We ran r2SCAN+U on Li2NiAlO4 in P2/m and found that its electric field gradient Vzz at Al is 0.62 ×10²¹ V/m², its EFG asymmetry parameter η at the Al site is 0.29, its size of the Al NMR quadrupolar coupling CQ is 2.21 MHz and its maximum aluminum nuclear quadrupole resonance (NQR) frequency is 0.651 MHz. When ZrTi2Au in P42/mmc is calculated with r2SCAN, the electric field gradient Vzz at Au is -3.09 ×10²¹ V/m², the EFG asymmetry parameter η at the Au site is 0.39, the size of the Au NMR quadrupolar coupling CQ is 40.9 MHz and the maximum gold nuclear quadrupole resonance (NQR) frequency is 20.9 MHz. We ran r2SCAN on Nb2AuGa3 in P63/mmc and found that its electric field gradient Vzz at Au is 6.37 ×10²¹ V/m² and its EFG asymmetry parameter η at the Au site is 0.00. We ran r2SCAN+rVV10 on Ag5BiTe4 in Pmmn and found that its electric field gradient Vzz at Bi is 10.7 ×10²¹ V/m², its EFG asymmetry parameter η at the Bi site is 0.98, its size of the Bi NMR quadrupolar coupling CQ is 109 MHz and its maximum bismuth nuclear quadrupole resonance (NQR) frequency is 16.7 MHz. We ran r2SCAN on Ni2IrCu2Zn2 in C2/m and found that its electric field gradient Vzz at Ir is -9.38 ×10²¹ V/m² and its EFG asymmetry parameter η at the Ir site is 0.12. We ran r2SCAN on MnPt6Au in P4/mmm and found that its electric field gradient Vzz at Au is 3.07 ×10²¹ V/m² and its EFG asymmetry parameter η at the Au site is 0.00. When NbNiRhPt in I-4m2 is calculated with r2SCAN, the electric field gradient Vzz at Pt is 7.59 ×10²¹ V/m² and the EFG asymmetry parameter η at the Pt site is 0.00. When Y6PtTe2 in P-62m is calculated with r2SCAN+rVV10, the electric field gradient Vzz at Pt is 32.6 ×10²¹ V/m² and the EFG asymmetry parameter η at the Pt site is 0.00. We ran r2SCAN on BaLaAu2 in P4/mmm and found that its electric field gradient Vzz at Au is -9.16 ×10²¹ V/m², its EFG asymmetry parameter η at the Au site is 0.00, its size of the Au NMR quadrupolar coupling CQ is 121 MHz and its maximum gold nuclear quadrupole resonance (NQR) frequency is 60.6 MHz. When Fe5IrAl6 in Cmmm is calculated with r2SCAN, the electric field gradient Vzz at Ir is 22.9 ×10²¹ V/m², the EFG asymmetry parameter η at the Ir site is 0.35, the size of the Ir NMR quadrupolar coupling CQ is 452 MHz and the maximum iridium nuclear quadrupole resonance (NQR) frequency is 231 MHz. We ran r2SCAN on Zr2TiAu in P42/mmc and found that its electric field gradient Vzz at Au is -3.50 ×10²¹ V/m², its EFG asymmetry parameter η at the Au site is 0.76, its size of the Au NMR quadrupolar coupling CQ is 46.3 MHz and its maximum gold nuclear quadrupole resonance (NQR) frequency is 25.3 MHz. We ran r2SCAN on La6RhZn2 in P-62m and found that its electric field gradient Vzz at Rh is 10.8 ×10²¹ V/m², its EFG asymmetry parameter η at the Rh site is 0.00, its electric field gradient Vzz at Zn is 4.00 ×10²¹ V/m², its EFG asymmetry parameter η at the Zn site is 0.11, its size of the Zn NMR quadrupolar coupling CQ is 11.8 MHz and its maximum zinc nuclear quadrupole resonance (NQR) frequency is 3.53 MHz. When HgCd3Te4 in P-4m2 is calculated with r2SCAN+rVV10, the electric field gradient Vzz at Hg is -0.41 ×10²¹ V/m², the EFG asymmetry parameter η at the Hg site is 0.00, the size of the Hg NMR quadrupolar coupling CQ is 3.84 MHz and the maximum mercury nuclear quadrupole resonance (NQR) frequency is 1.92 MHz. When SrBi2IrO6 in P21/c is calculated with r2SCAN, the electric field gradient Vzz at Ir is -21.8 ×10²¹ V/m², the EFG asymmetry parameter η at the Ir site is 0.20, the size of the Ir NMR quadrupolar coupling CQ is 430 MHz and the maximum iridium nuclear quadrupole resonance (NQR) frequency is 216 MHz. When AuAlSe2 in P21/m is calculated with r2SCAN+rVV10, the electric field gradient Vzz at Au is 35.6 ×10²¹ V/m², the EFG asymmetry parameter η at the Au site is 0.04, the size of the Au NMR quadrupolar coupling CQ is 471 MHz and the maximum gold nuclear quadrupole resonance (NQR) frequency is 235 MHz. We ran r2SCAN+rVV10 on Li2HgCl4 in P-42m and found that its electric field gradient Vzz at Hg is -2.58 ×10²¹ V/m² and its EFG asymmetry parameter η at the Hg site is 0.00. When Pd2PtCu2Au2 in C2/m is calculated with r2SCAN, the electric field gradient Vzz at Pt is -6.70 ×10²¹ V/m² and the EFG asymmetry parameter η at the Pt site is 0.28. We ran r2SCAN on SrIr2Ge2 in I4/mmm and found that its electric field gradient Vzz at Ir is 3.44 ×10²¹ V/m² and its EFG asymmetry parameter η at the Ir site is 0.00. When V2PtSi2 in P4/mbm is calculated with r2SCAN, the electric field gradient Vzz at Pt is 0.86 ×10²¹ V/m² and the EFG asymmetry parameter η at the Pt site is 0.00. When La3Rh2Au2Ge4 in Immm is calculated with r2SCAN, the electric field gradient Vzz at Au is 36.1 ×10²¹ V/m², the EFG asymmetry parameter η at the Au site is 0.15, the size of the Au NMR quadrupolar coupling CQ is 478 MHz and the maximum gold nuclear quadrupole resonance (NQR) frequency is 240 MHz. We ran r2SCAN on La3Pd2PtIn3 in P-62m and found that its electric field gradient Vzz at Pt is 4.74 ×10²¹ V/m² and its EFG asymmetry parameter η at the Pt site is 0.00. We ran r2SCAN on Hf2Rh4Pt2B in I4/mmm and found that its electric field gradient Vzz at Pt is -8.00 ×10²¹ V/m² and its EFG asymmetry parameter η at the Pt site is 0.00. We ran r2SCAN+rVV10 on TlAuI2Cl2 in C2/c and found that its electric field gradient Vzz at Au is -7.98 ×10²¹ V/m², its EFG asymmetry parameter η at the Au site is 0.81, its size of the Au NMR quadrupolar coupling CQ is 106 MHz and its maximum gold nuclear quadrupole resonance (NQR) frequency is 58.3 MHz. When Ti3IrGa2 in C2/c is calculated with r2SCAN, the electric field gradient Vzz at Ir is -4.96 ×10²¹ V/m², the EFG asymmetry parameter η at the Ir site is 0.34, the size of the Ir NMR quadrupolar coupling CQ is 97.8 MHz and the maximum iridium nuclear quadrupole resonance (NQR) frequency is 49.9 MHz. When Mn3Pd2Au3 in P-62m is calculated with r2SCAN, the electric field gradient Vzz at Au is -7.10 ×10²¹ V/m², the EFG asymmetry parameter η at the Au site is 0.03, the size of the Au NMR quadrupolar coupling CQ is 94.0 MHz and the maximum gold nuclear quadrupole resonance (NQR) frequency is 47.0 MHz. When HfRhIr2 in P4/mmm is calculated with r2SCAN, the electric field gradient Vzz at Ir is -5.11 ×10²¹ V/m², the EFG asymmetry parameter η at the Ir site is 0.54, the size of the Ir NMR quadrupolar coupling CQ is 101 MHz and the maximum iridium nuclear quadrupole resonance (NQR) frequency is 52.7 MHz. We ran r2SCAN+rVV10 on La6PtSb2 in P-62m and found that its electric field gradient Vzz at Pt is 25.1 ×10²¹ V/m², its EFG asymmetry parameter η at the Pt site is 0.10 and its EFG asymmetry parameter η at the Sb site is 0.15. We ran r2SCAN on SrIrAl2 in R-3m and found that its electric field gradient Vzz at Ir is 11.9 ×10²¹ V/m² and its EFG asymmetry parameter η at the Ir site is 0.00. When Sr3Pt2Ga3 in Cmcm is calculated with r2SCAN, the electric field gradient Vzz at Pt is 14.7 ×10²¹ V/m² and the EFG asymmetry parameter η at the Pt site is 1. We ran r2SCAN on Y2VPt3Si4 in P-4m2 and found that its electric field gradient Vzz at V is 0.45 ×10²¹ V/m². When ScInIrO6 in P-31c is calculated with r2SCAN, the electric field gradient Vzz at Ir is 1.16 ×10²¹ V/m², the EFG asymmetry parameter η at the Ir site is 0.16, the size of the Ir NMR quadrupolar coupling CQ is 22.9 MHz and the maximum iridium nuclear quadrupole resonance (NQR) frequency is 11.5 MHz. When Ca2AgAu in P21/m is calculated with r2SCAN, the electric field gradient Vzz at Au is 13.4 ×10²¹ V/m², the EFG asymmetry parameter η at the Au site is 0.44, the size of the Au NMR quadrupolar coupling CQ is 177 MHz and the maximum gold nuclear quadrupole resonance (NQR) frequency is 91.2 MHz.